Relaxed structures from a DFT study of interstitial H in amorphous In-Si-Zn oxide (In:Si:Zn = 3:1:2)

They can include metastable forms and reference structures, such as a clean host or a free molecule. Learned potentials proposed many of the starting structures, and made any amorphous part.

A periodic cell (HIn30O85Si10Zn20, charge -1), relaxed in HSE06:
146
Lattice="12.2316 0 0 0 12.2316 0 0 0 12.2316" pbc="T T T"
Zn 7.249 9.982 0.057
O 5.615 3.418 0.183
Zn 11.03 1.417 0.273
Zn 3.854 4.489 0.261
O 3.887 8.979 0.318
Si 11.692 4.576 0.437
O 7.867 5.12 0.408
Zn 8.614 6.9 0.362
O 10.639 3.393 0.451
O 11.546 11.651 0.463
Zn 8.137 0.647 0.625
O 4.805 6.293 0.562
O 3.027 2.681 0.706
O 1.202 7.442 0.82
O 10.821 9.127 0.768
In 4.909 1.543 0.95
O 0.802 1.493 0.965
O 0.873 4.175 1.128
O 11.046 5.904 1.105
Si 1.625 2.798 1.523
O 3.821 11.796 1.546
O 6.515 0.393 1.572
O 9.607 1.268 1.698
In 6.365 4.778 1.758
O 6.359 9.613 1.829
Zn 0.741 11.399 1.799
Zn 9.273 3.199 1.943
In 4.236 9.816 2.221
O 9.017 7.466 2.343
Si 1.121 7.981 2.339
O 4.199 4.613 2.439
O 1.63 9.532 2.429
In 4.184 6.646 2.541
O 7.532 3.44 2.808
O 8.886 10.72 2.779
In 10.284 9.212 2.933
Zn 7.219 8.097 2.964
O 1.875 2.863 3.096
O 11.912 7.746 3.102
In 6.931 11.205 3.148
O 2.108 6.968 3.156
O 11.573 10.895 3.201
O 4.713 1.921 3.264
In 10.367 6.133 3.274
O 6.331 6.32 3.258
In 10.012 0.106 3.45
O 10.398 4.044 3.388
O 1.614 0.04 3.621
O 4.337 8.33 3.615
In 3.61 0.249 3.686
O 5.001 11.017 4.049
O 11.226 1.661 4.169
In 6.619 2.267 4.195
In 3.557 3.701 4.161
O 7.929 0.595 4.26
Zn 0.934 10.498 4.3
Zn 0.908 1.773 4.396
O 7.01 9.21 4.571
Si 10.719 3.122 4.726
O 9.914 8.903 4.973
Zn 6.394 5.628 5.052
O 5.414 3.887 5.166
In 1.966 7.506 5.168
O 2.488 9.513 5.232
O 3.206 5.669 5.322
O 9.851 6.074 5.296
In 5.096 9.203 5.337
O 11.996 3.692 5.52
O 2.456 2.546 5.553
O 9.351 2.856 5.602
Zn 8.464 9.947 5.646
O 10 11.691 5.755
O 3.617 0.232 6.001
O 5.347 7.011 6.223
O 0.332 10.778 6.151
O 6.46 1.675 6.274
In 8.43 0.782 6.387
Zn 9.096 4.667 6.414
O 0.422 7.183 6.398
In 10.61 7.645 6.447
Si 3.986 6.179 6.65
Si 2.87 1.527 6.712
O 7.304 11.094 6.736
Zn 5.549 12.111 6.658
O 7.211 5.049 6.819
Si 11.094 11.006 6.768
In 2.428 10.726 6.944
O 4.529 10.057 7.135
O 1.475 0.838 7.24
In 5.678 3.404 7.283
O 2.998 7.288 7.324
Zn -0.001 4.142 7.359
O 10.489 9.676 7.464
O 3.816 2.148 7.845
O 4.385 5.1 7.78
O 10.362 4.489 7.924
O 11.314 12.086 7.984
In 6.741 6.646 8.144
O 8.693 7.28 8.219
O 11.919 2.384 8.299
Si 0.264 0.906 8.371
O 8.729 1.29 8.386
In 1.038 7.375 8.456
Zn 3.945 8.655 8.511
O 1.842 9.461 8.509
O 5.799 0.078 8.64
O 11.191 7.357 8.571
H 3.134 11.661 8.699
O 1.107 5.128 8.801
O 5.91 8.4 8.818
In 6.494 10.365 8.8
Zn 4.088 0.71 9.227
In 10.025 2.743 9.224
O 6.182 3.175 9.26
In 9.76 8.836 9.329
Zn 6.918 1.449 9.405
In 9.873 5.88 9.376
O 8.445 10.39 9.413
O 0.911 0.23 9.685
Zn 4.09 5.648 9.668
O 6.031 5.909 10.039
O 8.919 4.226 10.14
O 3.687 7.565 10.144
In 9.233 12.132 10.084
In 0.866 10.336 10.15
Si 1.317 4.472 10.305
O 1.317 2.897 10.456
O 0.843 8.164 10.532
O 10.638 1.281 10.586
O 10.999 10.198 10.584
In 6.996 4.207 10.919
O 2.726 5.057 10.915
O 5.759 10.28 10.907
O 9.868 7.277 10.955
O 7.773 1.089 11.052
O 12.197 5.09 11.146
O 3.987 0.826 11.184
In 5.491 7.776 11.273
In 1.87 1.119 11.361
Zn 2.497 7.898 11.652
In 4.018 10.975 11.733
O 1.942 11.147 11.708
O 7.384 8.135 11.832
In 11.664 7.471 11.938
O 9.015 10.989 12.108
Si 10.57 10.496 12.178

A periodic cell (HIn30O85Si10Zn20, charge -1), relaxed in r2SCAN:
146
Lattice="12.2316 0 0 0 12.2316 0 0 0 12.2316" pbc="T T T"
Zn 11.219 1.358 0.091
O 10.644 3.294 0.235
O 9.051 10.687 0.178
O 11.659 11.581 0.239
Si 11.619 4.535 0.323
In 4.115 10.867 0.327
Zn 8.064 0.253 0.351
Zn 3.501 4.899 0.438
Zn 8.85 6.695 0.401
O 7.992 4.862 0.453
O 5.013 6.21 0.469
O 3.052 3.02 0.676
O 1.265 7.195 0.69
O 11.04 9.026 0.684
Zn 7.38 9.617 0.705
O 0.965 1.537 0.751
O 10.863 5.836 0.947
O 0.736 4.198 1.164
O 3.899 8.756 1.203
O 9.462 1.213 1.297
In 5.296 1.716 1.283
Zn 0.993 11.085 1.355
O 6.491 0.004 1.488
Si 1.627 2.848 1.464
Zn 9.016 3.177 1.471
In 6.295 4.897 1.697
O 2.897 11.533 2.03
Si 1.094 7.693 2.229
O 7.007 3.018 2.266
O 1.331 9.293 2.318
In 4.444 7.037 2.441
O 9.132 7.451 2.351
O 6.518 9.384 2.396
O 4.162 4.879 2.462
In 10.468 9.156 2.826
O 11.555 11.017 2.849
O 11.915 7.418 2.995
In 9.912 0.149 3.055
O 1.892 2.833 3.062
O 2.245 6.912 3.068
In 3.363 9.723 3.066
O 10.028 3.944 3.19
In 10.372 6.003 3.219
O 4.671 1.94 3.333
O 6.425 6.299 3.274
Zn 7.507 7.983 3.291
O 8.857 10.58 3.272
In 6.824 11.274 3.351
In 3.416 0.386 3.823
O 7.974 0.828 4.028
O 11.017 1.622 3.998
O 4.818 10.99 4.056
In 3.503 3.875 4.171
O 4.25 8.151 4.235
In 6.598 2.421 4.253
Zn 0.534 10.824 4.28
O 1.505 0.274 4.448
Zn 0.752 2.031 4.513
Si 10.479 3.065 4.526
O 10.347 8.972 4.889
O 2.164 9.699 4.864
O 5.44 4.006 5.124
In 2.197 7.572 5.068
Zn 6.393 5.827 5.156
O 7.379 8.38 5.213
O 11.839 3.604 5.292
O 9.924 6.024 5.264
Zn 8.686 9.914 5.312
O 9.168 2.906 5.503
O 3.165 5.66 5.529
In 5.552 9.275 5.517
O 2.408 2.709 5.68
O 7.031 11.108 5.787
O 9.933 11.617 5.976
O 3.733 0.361 6.053
In 8.395 0.785 6.15
O 0.275 10.812 6.194
O 6.484 1.715 6.314
O 0.618 7.288 6.305
In 10.78 7.611 6.34
Zn 9.047 4.715 6.394
O 5.335 6.978 6.467
Si 2.94 1.625 6.749
In 2.384 10.797 6.656
Zn 5.527 12.008 6.772
O 7.21 5.083 6.891
Si 3.942 6.174 6.856
Si 11.091 10.954 6.897
O 4.39 10.097 7.03
Zn 0.04 4.053 7.182
In 5.725 3.499 7.286
O 1.734 0.731 7.49
O 10.599 9.562 7.53
O 3.064 7.347 7.568
O 3.935 2.325 7.786
O 10.419 4.381 7.79
O 4.332 5.068 7.958
O 12.019 2.262 8.139
In 6.724 6.904 8.12
O 8.8 1.194 8.207
O 8.715 7.171 8.22
O 11.452 11.952 8.194
O 11.235 7.225 8.44
In 1.082 7.432 8.381
O 2 9.728 8.45
Si 0.425 0.839 8.517
Zn 3.951 8.903 8.63
O 5.65 0.032 8.726
O 1.062 5.128 8.657
In 10.11 2.669 9.044
O 5.93 8.676 9.057
O 8.433 10.306 9.085
Zn 7.119 1.348 9.236
O 6.154 2.98 9.326
In 9.965 5.779 9.28
In 9.73 8.711 9.271
Zn 4.437 1.461 9.493
In 9.531 11.917 9.708
Zn 4.038 5.868 9.753
In 6.515 10.649 9.761
O 1.008 0.26 9.924
O 8.961 4.124 10.016
O 6.067 5.978 9.967
In 0.929 10.37 10.144
Si 1.252 4.556 10.183
O 1.114 2.998 10.4
O 3.736 7.771 10.379
O 0.855 8.204 10.369
O 10.543 1.253 10.483
O 10.896 10.175 10.497
O 7.645 0.202 10.703
In 7.078 4.319 10.769
O 2.631 5.15 10.853
O 9.904 7.193 10.864
O 12.14 5.17 11.061
In 2.426 1.55 11.172
In 5.664 7.785 11.254
H 4.968 3.052 11.404
O 5.758 10.006 11.589
In 11.765 7.37 11.755
Zn 2.533 8.322 11.83
O 2.162 10.339 11.814
O 4.237 0.637 12.062
O 5.64 3.316 12.059
O 7.52 7.928 12.053
Si 10.62 10.389 12.141

A periodic cell (HIn30O85Si10Zn20, charge -1), relaxed in HSE06:
146
Lattice="12.2316 0 0 0 12.2316 0 0 0 12.2316" pbc="T T T"
Zn 11.244 1.372 0.079
O 10.63 3.313 0.222
O 9.066 10.679 0.17
O 11.667 11.572 0.238
Zn 8.119 0.249 0.333
Si 11.602 4.551 0.32
In 4.086 10.857 0.332
Zn 3.506 4.915 0.414
O 7.959 4.871 0.446
Zn 8.845 6.697 0.394
O 5.012 6.205 0.478
O 3.019 3.073 0.646
O 0.965 1.564 0.745
O 1.252 7.205 0.689
O 11.043 9.025 0.68
Zn 7.371 9.624 0.697
O 10.842 5.851 0.936
O 0.698 4.216 1.183
O 3.899 8.748 1.228
O 9.491 1.221 1.305
In 5.371 1.693 1.31
Si 1.614 2.878 1.448
Zn 0.982 11.065 1.366
O 6.58 0.021 1.508
Zn 9.031 3.18 1.482
In 6.289 4.898 1.706
O 2.876 11.489 2.05
Si 1.084 7.687 2.23
O 7.006 3.034 2.29
O 1.322 9.279 2.334
In 4.437 7.028 2.442
O 9.137 7.458 2.364
O 6.542 9.404 2.401
O 4.177 4.882 2.477
In 10.466 9.163 2.824
O 11.549 11.013 2.858
O 1.901 2.863 3.043
O 11.909 7.41 2.993
In 9.92 0.155 3.052
O 2.236 6.908 3.066
In 3.353 9.707 3.074
O 10.035 3.96 3.198
In 10.369 6.012 3.222
O 4.685 1.909 3.333
O 6.415 6.305 3.271
Zn 7.502 7.985 3.292
O 8.873 10.597 3.282
In 6.844 11.277 3.356
In 3.42 0.366 3.804
O 7.98 0.838 4.039
O 11.009 1.63 3.993
O 4.825 10.983 4.034
In 3.511 3.866 4.16
O 4.248 8.143 4.229
In 6.592 2.409 4.261
Zn 0.544 10.842 4.285
O 1.514 0.291 4.414
Zn 0.758 2.046 4.478
Si 10.48 3.07 4.528
O 10.35 8.972 4.881
O 2.169 9.69 4.873
O 5.437 3.992 5.117
In 2.211 7.566 5.054
Zn 6.354 5.825 5.156
O 7.363 8.406 5.208
O 11.837 3.596 5.297
O 9.958 6.031 5.267
Zn 8.691 9.921 5.312
O 9.172 2.917 5.499
O 3.165 5.67 5.539
In 5.546 9.292 5.49
O 2.432 2.695 5.647
O 7.027 11.127 5.773
O 3.71 0.324 6.049
O 9.928 11.617 5.992
In 8.4 0.792 6.148
O 0.283 10.833 6.199
O 6.499 1.723 6.313
O 0.653 7.324 6.311
In 10.825 7.622 6.309
Zn 9.049 4.728 6.387
O 5.32 6.978 6.488
Si 2.939 1.612 6.723
In 2.391 10.779 6.66
Zn 5.524 12.001 6.771
O 7.203 5.093 6.877
Si 3.935 6.164 6.873
Si 11.097 10.961 6.899
O 4.393 10.073 7.008
Zn 0.004 4.027 7.2
In 5.738 3.5 7.28
O 1.723 0.761 7.483
O 10.614 9.565 7.522
O 3.062 7.303 7.639
O 3.962 2.303 7.733
O 10.39 4.369 7.809
O 4.338 5.044 7.949
In 6.706 6.904 8.127
O 8.799 1.192 8.204
O 11.996 2.258 8.172
O 11.447 11.96 8.191
O 8.679 7.176 8.264
O 11.214 7.208 8.395
In 1.064 7.391 8.389
Si 0.424 0.841 8.522
O 2.03 9.755 8.459
Zn 3.95 8.9 8.634
O 5.653 0.005 8.727
O 1.034 5.122 8.665
In 10.086 2.667 9.065
O 5.927 8.679 9.072
O 8.443 10.296 9.104
Zn 7.106 1.331 9.229
O 6.188 2.988 9.303
In 9.935 5.786 9.27
In 9.745 8.71 9.253
Zn 4.395 1.438 9.449
Zn 4.025 5.878 9.736
In 9.53 11.913 9.694
In 6.528 10.641 9.775
O 1.006 0.252 9.916
O 8.95 4.136 10.025
O 6.058 5.974 9.966
In 0.944 10.375 10.137
Si 1.236 4.557 10.191
O 0.836 8.204 10.342
O 1.103 3.008 10.421
O 3.75 7.772 10.405
O 10.507 1.248 10.491
O 10.909 10.174 10.491
O 7.649 0.187 10.692
In 7.064 4.316 10.764
O 2.615 5.168 10.833
O 9.92 7.204 10.842
O 12.136 5.184 11.069
In 2.48 1.595 11.167
In 5.668 7.782 11.25
H 4.993 2.979 11.421
O 5.734 10.016 11.589
In 11.764 7.378 11.747
Zn 2.534 8.313 11.836
O 2.164 10.314 11.804
O 5.666 3.27 12.059
O 7.508 7.93 12.054
Si 10.631 10.386 12.13
O 4.21 0.631 12.216

A periodic cell (HIn30O85Si10Zn20, charge -1), relaxed in r2SCAN:
146
Lattice="12.2316 0 0 0 12.2316 0 0 0 12.2316" pbc="T T T"
Zn 7.19 9.975 0.04
O 4.008 9.111 0.078
O 5.58 3.376 0.229
Zn 11.028 1.473 0.311
Zn 3.809 4.445 0.342
O 10.614 3.447 0.45
O 7.845 5.136 0.435
Zn 8.535 6.956 0.373
O 11.417 11.711 0.374
Si 11.712 4.589 0.58
O 4.798 6.248 0.577
Zn 8.145 0.504 0.681
O 10.85 9.133 0.722
O 2.934 2.673 0.77
O 1.227 7.444 0.802
In 4.806 1.452 1.029
O 0.716 1.458 1.073
O 11.052 5.938 1.198
O 0.803 4.121 1.408
Zn 0.783 11.133 1.378
O 6.49 0.362 1.58
O 9.55 1.332 1.663
Si 1.575 2.711 1.673
In 6.306 4.773 1.799
O 6.431 9.676 1.809
O 3.524 12.011 1.771
Zn 9.216 3.265 1.917
In 4.3 10.062 1.947
O 8.95 7.537 2.316
Si 1.117 7.972 2.331
O 1.626 9.527 2.364
O 4.097 4.651 2.484
In 4.151 6.699 2.56
O 8.927 10.8 2.734
O 7.55 3.53 2.879
In 10.29 9.266 2.904
Zn 7.122 8.152 2.986
O 11.677 10.988 2.993
O 11.904 7.794 3.118
O 1.948 2.574 3.233
O 2.081 6.961 3.171
In 6.955 11.226 3.221
O 4.753 2.018 3.297
In 10.273 6.182 3.278
O 6.297 6.348 3.291
O 4.436 8.513 3.313
In 10.095 0.161 3.381
O 10.391 4.081 3.37
In 3.579 0.374 3.821
O 5.005 11.124 4.043
O 11.282 1.708 4.142
Zn 0.953 10.491 4.099
O 7.963 0.659 4.243
In 3.532 3.718 4.242
In 6.627 2.324 4.259
O 6.935 9.268 4.607
Zn 0.912 1.771 4.729
Si 10.754 3.168 4.694
O 1.771 12.182 4.693
O 9.851 8.911 4.933
Zn 6.397 5.692 5.085
O 2.562 9.348 5.106
O 5.405 3.953 5.206
In 1.809 7.429 5.193
In 4.891 9.305 5.217
O 9.752 6.083 5.308
O 3.193 5.729 5.353
O 12.036 3.739 5.488
O 9.417 2.883 5.618
Zn 8.401 9.926 5.698
O 10.084 11.714 5.686
O 2.375 2.755 5.816
O 4.022 0.727 5.989
O 0.202 10.346 5.955
O 5.319 7.125 6.218
In 8.556 0.831 6.311
O 6.678 1.852 6.403
Zn 9.077 4.657 6.443
O 0.32 6.973 6.447
In 10.544 7.651 6.452
In 2.249 10.741 6.646
Si 3.955 6.299 6.671
Si 11.099 10.883 6.667
Zn 5.626 12.183 6.685
Si 3.036 1.691 6.829
O 7.342 11.192 6.77
O 7.208 5.115 6.873
O 4.346 10.267 7.055
In 5.711 3.525 7.309
Zn 0.098 4.201 7.318
O 1.824 0.665 7.39
O 2.946 7.374 7.359
O 10.33 9.67 7.425
O 4.419 5.216 7.784
O 10.44 4.483 7.928
O 11.584 11.931 7.852
O 3.812 2.424 8.025
O 12.066 2.283 8.13
In 6.626 6.794 8.137
O 8.624 7.287 8.219
Si 0.439 0.82 8.326
O 8.941 1.245 8.354
O 1.698 9.572 8.365
In 1.012 7.392 8.476
O 11.137 7.353 8.601
Zn 3.771 8.937 8.631
O 5.725 0.249 8.656
In 6.454 10.506 8.848
O 1.071 5.103 8.879
O 5.776 8.544 8.912
Zn 7.18 1.489 9.096
In 10.214 2.757 9.183
In 9.71 8.807 9.343
O 8.44 10.393 9.343
O 6.068 3.035 9.381
In 9.767 5.853 9.369
Zn 4.595 1.604 9.613
Zn 4.001 5.63 9.649
O 0.931 0.248 9.747
O 8.816 4.12 10.022
O 5.994 5.88 10.009
In 9.371 12.043 10.024
O 3.576 7.486 10.117
In 0.893 10.363 10.154
Si 1.29 4.436 10.381
O 0.824 8.203 10.518
O 10.95 10.23 10.525
O 10.544 1.339 10.639
O 1.099 2.871 10.571
O 2.769 4.881 10.924
In 3.951 10.846 10.861
H 6.88 0.031 10.994
O 7.571 0.792 10.966
In 6.949 4.217 10.968
O 9.824 7.223 10.985
O 6.078 10.904 10.981
O 3.951 0.855 11.231
O 0.057 5.152 11.322
In 5.421 7.645 11.266
In 1.849 1.117 11.474
Zn 2.493 8.02 11.646
O 7.328 8.148 11.709
In 11.665 7.416 11.918
O 1.812 11.165 11.886
Si 10.521 10.488 12.136
O 8.968 10.964 12.075

A periodic cell (HIn30O85Si10Zn20, charge -1), relaxed in HSE06:
146
Lattice="12.2316 0 0 0 12.2316 0 0 0 12.2316" pbc="T T T"
Zn 7.197 9.964 0.037
O 4.023 9.119 0.083
O 5.586 3.377 0.229
Zn 11.031 1.476 0.311
Zn 3.812 4.444 0.338
O 7.8 5.159 0.419
Zn 8.541 6.954 0.367
O 11.413 11.708 0.367
O 10.617 3.447 0.475
Si 11.716 4.587 0.577
O 4.776 6.249 0.591
Zn 8.152 0.501 0.674
O 10.858 9.133 0.721
O 2.953 2.674 0.776
O 1.223 7.462 0.8
In 4.81 1.45 1.022
O 0.731 1.471 1.045
O 11.062 5.936 1.192
O 0.814 4.125 1.39
Zn 0.762 11.098 1.362
O 6.496 0.376 1.574
O 9.556 1.318 1.672
Si 1.585 2.718 1.656
In 6.304 4.768 1.803
O 6.449 9.687 1.821
O 3.572 12 1.775
In 4.339 10.063 1.93
Zn 9.231 3.24 1.961
O 8.966 7.533 2.326
Si 1.104 7.971 2.331
O 1.587 9.526 2.374
O 4.114 4.66 2.505
In 4.153 6.703 2.564
O 8.919 10.797 2.782
O 7.536 3.522 2.879
In 10.288 9.268 2.906
Zn 7.137 8.152 3.003
O 11.651 10.987 2.996
O 11.894 7.781 3.113
O 1.941 2.596 3.217
O 2.078 6.968 3.163
In 6.954 11.249 3.211
O 4.755 2.01 3.307
In 10.287 6.185 3.281
O 6.291 6.35 3.283
O 4.416 8.523 3.301
In 10.089 0.159 3.393
O 10.39 4.09 3.392
In 3.602 0.358 3.817
O 5.029 11.125 4.045
Zn 0.94 10.508 4.096
O 11.264 1.709 4.155
In 3.538 3.703 4.234
O 7.948 0.67 4.253
In 6.62 2.331 4.269
O 6.919 9.249 4.626
O 1.786 12.191 4.649
Zn 0.914 1.767 4.695
Si 10.749 3.169 4.712
O 9.857 8.924 4.933
Zn 6.356 5.701 5.089
O 2.547 9.338 5.111
O 5.396 3.949 5.212
In 1.828 7.422 5.181
In 4.881 9.31 5.201
O 9.781 6.099 5.309
O 3.183 5.734 5.362
O 12.029 3.731 5.506
O 9.411 2.896 5.627
Zn 8.391 9.935 5.681
O 10.067 11.726 5.706
O 2.385 2.744 5.794
O 4.017 0.716 5.982
O 0.202 10.4 5.955
O 5.299 7.117 6.226
In 8.532 0.83 6.32
O 6.672 1.865 6.405
Zn 9.076 4.679 6.442
O 0.336 7.033 6.435
In 10.572 7.671 6.429
Si 3.943 6.294 6.684
In 2.237 10.719 6.65
Si 11.092 10.9 6.674
Zn 5.604 12.156 6.705
Si 3.03 1.679 6.811
O 7.344 11.196 6.779
O 7.197 5.127 6.878
O 4.32 10.273 7.018
In 5.708 3.529 7.309
Zn 0.081 4.17 7.345
O 1.804 0.666 7.367
O 2.94 7.36 7.388
O 10.353 9.666 7.42
O 4.405 5.2 7.782
O 10.422 4.475 7.95
O 11.567 11.942 7.864
O 3.808 2.404 8.008
In 6.624 6.801 8.141
O 12.052 2.277 8.159
Si 0.435 0.819 8.327
O 8.611 7.286 8.259
O 8.931 1.245 8.358
O 1.672 9.568 8.359
In 0.999 7.401 8.466
O 11.13 7.342 8.576
Zn 3.788 8.952 8.636
O 5.731 0.227 8.666
O 1.068 5.103 8.885
O 5.793 8.566 8.856
In 6.494 10.501 8.867
Zn 7.172 1.482 9.103
In 10.185 2.756 9.188
In 9.735 8.802 9.33
O 8.477 10.391 9.342
O 6.067 3.033 9.375
In 9.755 5.857 9.368
Zn 4.588 1.591 9.598
Zn 3.989 5.647 9.64
O 0.945 0.24 9.735
O 8.812 4.13 10.038
O 5.988 5.885 10
In 9.384 12.043 10.023
O 3.613 7.5 10.135
In 0.911 10.358 10.15
Si 1.295 4.432 10.381
O 0.825 8.194 10.51
O 10.966 10.219 10.526
O 10.531 1.344 10.636
O 1.138 2.866 10.567
In 3.969 10.839 10.831
O 2.766 4.894 10.922
H 6.899 0.007 10.99
O 7.585 0.766 10.957
In 6.936 4.231 10.959
O 9.846 7.225 10.977
O 6.093 10.902 10.98
O 3.948 0.851 11.229
O 0.053 5.133 11.317
In 5.416 7.622 11.296
In 1.856 1.102 11.464
Zn 2.499 8.038 11.643
O 7.309 8.136 11.721
In 11.673 7.416 11.917
O 1.8 11.163 11.88
Si 10.528 10.482 12.128
O 8.978 10.953 12.077
